Calculated properties

* m-zirconium dioxide, cobalt substituting for zirconium, charge -1, spin 2, about C1 symmetry, nucleus: Zr with 7 O at 2.05 to 2.29 Å, 3.82 Å from the atom with the most spin: HSE06 (remark: hardly checked against measurements for such a metal; the isotropic part lacks core polarization) ⁹¹Zr anisotropic hyperfine coupling constant b (A∥ = a + 2b) -0.71 MHz
* ordered Hf0.5Zr0.5O2 (Pc), defect pair of lanthanum substituting for hafnium and aluminum substituting for hafnium, polar orthorhombic phase, Hf and Zr in alternate (001) planes, charge -1, spin 1/2, about C1 symmetry, nucleus: Zr with 7 O at 2.02 to 2.28 Å, 2.28 Å from the atom with the most spin: PBEsol on HSE06 geometries (remark: this charge is never the stable one; the isotropic part lacks core polarization) ⁹¹Zr anisotropic hyperfine coupling constant b (A∥ = a + 2b) 0.30 MHz